Ga₃BP₄ (Amm2), neutral Pᵢ center, 32-atom cell | hybrid DFT (HSE06) (remark: doubtful: the moment doesn't fit the electron count, so bands are partly filled on this k-mesh) | calculated E_LUMO − E_HOMO: 0.000 eV | net magnetic moment of the simulation cell (spin only): 0.750 μB | largest local spin magnetic moment μ_spin: 0.115 μB
copper hafnium selenide (Cu₂HfSe₃) (P2₁/m), neutral Cu_Hf center, 24-atom cell | DFT (LDA) | calculated E_LUMO − E_HOMO: 0.000 eV
scandium aluminum nitride (Sc₆AlN₇) (I4/mmm), Zr_Sc center (site 1 of 3), 16.7% Zr | hybrid DFT (HSE06) | calculated E_LUMO − E_HOMO: 0.000 eV
niobium arsenide (NbAs) (I4₁md), Li_As center, 1 in 18 | hybrid DFT (HSE06) | calculated E_LUMO − E_HOMO: 0.000 eV
Al₂GaPSb₂ (P3m1), In_Al center (next to 4 Sb), 1 in 18 | optB86b-vdW | calculated E_LUMO − E_HOMO: 0.000 eV
Ga₄PAs₂Sb (P3m1) | hybrid DFT (HSE06) | calculated E_LUMO − E_HOMO: 0.056 eV
cinnabar-type HgSe, Mo_Hg center, 1 in 12 | DFT (LDA) (remark: doubtful: the moment doesn't fit the electron count, so bands are partly filled on this k-mesh) | calculated E_LUMO − E_HOMO: 0.000 eV
La₆SiGe₂Se₃ (C2/m), neutral Si_Ge center, 36-atom cell | HISS | calculated E_LUMO − E_HOMO: 0.000 eV
NiCsC₂N₂Br (I4/mmm), neutral V_N center, 28-atom cell | DFT-PBEsol (remark: doubtful: the cell isn't fully relaxed) | calculated E_LUMO − E_HOMO: 0.000 eV
Sn3Si5 (Pm), neutral Si vacancy (site 2 of 5), 32-atom cell | DFT-PBEsol | calculated E_LUMO − E_HOMO: 0.000 eV
GaInCuAgSe₄ (I-4), Cd_Cu center, 1 in 4 | DFT-PBEsol | calculated E_LUMO − E_HOMO: 0.000 eV
magnesium vanadium oxide (MgVO₃) (Cmcm), Zn_V center, 12.5% Zn | hybrid DFT (HSE06) | calculated E_LUMO − E_HOMO: 1.211 eV | net magnetic moment of the simulation cell (spin only): 5 μB | largest local spin magnetic moment μ_spin: 0.790 μB
strontium germanide (SrGe₂) (Pnma), neutral V_Ge center (site 3 of 3), 24-atom cell | vdW-DF2 | calculated E_LUMO − E_HOMO: 0.038 eV
rocksalt CdSe, Mg_Cd center, 1 in 27 | vdW-DF-cx | calculated E_LUMO − E_HOMO: 0.000 eV
VOF₂ (Cc) | HISS | calculated E_LUMO − E_HOMO: 4.712 eV | largest local spin magnetic moment μ_spin: 0.805 μB
SnGe12Si3 (Pm), neutral Si vacancy (site 3 of 3), 32-atom cell | hybrid DFT (HSE06) | calculated E_LUMO − E_HOMO: 0.000 eV
Cu₂GeSe₃ (Cmc2₁) | DFT (r2SCAN) | calculated E_LUMO − E_HOMO: 0.153 eV
magnesium mercury telluride (MgHgTe₂) (C2/c), Al_Mg center, 25% Al | DFT (LDA) | calculated E_LUMO − E_HOMO: 0.000 eV
lithium iridium oxide (Li₃IrO₄) (P-1) | M06-SX | calculated E_LUMO − E_HOMO: 2.623 eV | largest local spin magnetic moment μ_spin: 1.263 μB
Ga2AlSb3 (Pmm2), neutral Ga-on-Sb antisite (site 1 of 4), 24-atom cell | hybrid DFT (HSE06) | calculated E_LUMO − E_HOMO: 0.000 eV
Sn₂ZrS₃Se₃ (P3m1), P_S center (site 3 of 3), 1 in 12 | DD-RSH-CAM | calculated E_LUMO − E_HOMO: 0.451 eV | net magnetic moment of the simulation cell (spin only): 1 μB | largest local spin magnetic moment μ_spin: 0.435 μB
beta-AlAgO₂, P_O center (3-fold site), 1 in 16 | DFT (r2SCAN) | calculated E_LUMO − E_HOMO: 0.308 eV
CuPN₂ (I-42d), Bi_P center, 1 in 8 | BLYP | calculated E_LUMO − E_HOMO: 0.594 eV
RuSe2 (Pa-3) | DFT-PBEsol | calculated E_LUMO − E_HOMO: 0.162 eV